DFT results

r2SCAN meta-GGA gives Ca2Ni2Rh [Immm] a R(450 nm) of 54 %, a R(550 nm) of 55 %, a R(633 nm) of 54 % and a R(650 nm) of 54 %.